Computed values

revPBE gives B_C (next to 3 Nb and 3 Ta) in HfTa₂Nb₂C₅ (Cm, No. 8) (1 out of 15) an electronic density of states near the Fermi level (within about 0.4 eV) of 0.299 states/eV per atom.
rVV10 gives ordered Sn₀.₅Ge₀.₅Bi₂Te₄ (C2/m, No. 12) an effective mass of electrons of 0.12 mₑ.
revTPSS predicts that barium zinc oxysulfide(100) (Cmcm, No. 63) (9.8 Å thin film) has an ionization potential (IP) of 4.53 eV.
HSE03 gives a 2D slab of ordered In₀.₅Ga₀.₅Te a computed VBM–CBM gap of 2.01 eV.
DFT-PBEsol predicts that ordered YSc₀.₅Al₀.₅N₂ (R3m, No. 160) has a lattice parameter along the a axis of 3.250 Å, a unit-cell parameter c of 31.52 Å, a ρ of 5.284 g/cc, an average nearest-neighbor distance of 2.268 Å and a shortest interatomic distance d_min of 2.174 Å.
DFT-PBE gives a (100) film of WGeSi (about 8 Å thick, with Ta for the outermost Ge) an E_vac − E_F of 4.40 eV.
PBE+D3(BJ) gives silver indium telluride(112̄0) (R3m, No. 160) (4.6 Å thin film) an ionization potential (IP) of 5.30 eV.
PBE+D3(BJ) predicts that a 2D slab of ordered Hf₀.₅Zr₀.₅SeTe (Pm, No. 6) (1-layer slab) has an energy of cleavage of 0.47 J/m^2.
DFT-PBEsol predicts that Hf_Y in YScInN₃ (Imm2, No. 44) (1 out of 5) has a lattice parameter along the a axis of 3.290 Å, a b lattice parameter of 4.657 Å, a unit-cell parameter c of 9.798 Å, an average distance from the impurity site to the 6 nearest atoms of 2.235 Å and a ΔV/V (per-atom volumes) of -1.569 %.
DFT-PBEsol predicts that Al₄N₃F₃ (C2, No. 5) has a lowest optical phonon frequency at Γ (imaginary shown as negative) of 188.4 cm^-1.
DFT-PBEsol predicts that VSiC₂(112̄0) (P3m1, No. 156) (4.7 Å thin film) has an E_vac − E_F of 4.64 eV.
DFT-PBEsol predicts that HgInGaTe₄ (I4̄, No. 82) has a harmonic average of the effective mass of holes over crystal directions of 0.127 mₑ, a Hill shear modulus of 15.80 GPa, a Young's modulus (Voigt–Reuss–Hill average) of 40.42 GPa, a highest phonon frequency at q = 0 for the cell used in the calculation of 210.9 cm^-1, an energy of mixing ΔE_mix (reference states: HgIn₂Te₄ and HgGa₂Te₄, both in space group I4̄2m) of -2.543 meV per atom and a Voigt-Reuss-Hill Poisson ratio ν_VRH of 0.279.
PET-MAD-S 1.6 (machine-learned potential) gives TaNbN (P4/nmm) a cell volume per atom of 13.0 Å3/atom.
DFT-r2SCAN gives a neutral Si-on-Ge antisite in GeSiN2O (Cc) (30-atom cell, from the pure elements) (remark: doubtful: it includes the strain energy of another functional's geometry) an energy of formation of -2.94 eV.
DFT-r2SCAN predicts that CoPt₂Si₆ (Immm, No. 71) (remark: doubtful: it includes the strain energy of another functional's geometry) has a formation enthalpy of -0.45 eV per atom.
LAK predicts that a 2D slab of BiSb₃Se₃Te₃ (Cm, No. 8) (2-layer-thick film) (remark: doubtful) has an EA of 3.95 eV.
DFT (LDA) gives neutral V_N (next to 1 Si and 2 Ti) in TiSiN₂O (P1, No. 1) (supercell size: 30 atoms) a total spin moment per cell of 0.999 μ_B and a maximum atom-resolved spin moment of 0.391 μ_B.
DFT (LDA) gives As_Se (site 3 of 7) in ordered MoS₀.₂₅Se₁.₇₅ (P3m1, No. 156) (1 out of 21) (remark: doubtful: it includes the strain energy of another functional's geometry) a substitution energy E_sub of 1.42 eV.
PBE+rVV10L gives ordered Hf₀.₅Ti₀.₅VO₄ (P1, No. 1) an electronic density of states near the Fermi level (within about 0.4 eV) of 0.331 states/eV per atom, a DOS spin polarization near E_F of 92.66 % and a maximum atom-resolved spin moment of 0.990 μ_B.
DFT-PBE predicts that a neutral C vacancy in Y3C2I (P-3m1) (24-atom cell, from the pure elements) has an energy of formation of 1.19 eV.
HSE06@PBE predicts that a 2D slab of 3R-gallium selenide (2-layer-thick film) has an EA of 3.54 eV. Experiment gives GaSe (phase not stated) an electron affinity of 3.35 eV.
DFT-r2SCAN gives a (101) surface slab of BaCu₂As₂ (ca. 8 Å thick, in the ordered crystal's own setting, outermost As sites occupied by Bi) an E_vac − E_F of 4.62 eV.
DFT-r2SCAN predicts that HfNiSi₂(100) (Pmn2₁, No. 31) (7.7 Å thin film) has an electronic density of states near the Fermi level (within about 0.2 eV) of 0.345 states/eV per atom.
SevenNet-0 (machine-learned potential) gives ordered Sn₀.₅Ge₀.₅(010) (Imm2, No. 44) (hydrogen-terminated film, 6.6 Å thick) a surface formation energy with respect to the bulk and H₂ molecules of 0.179 J/m^2.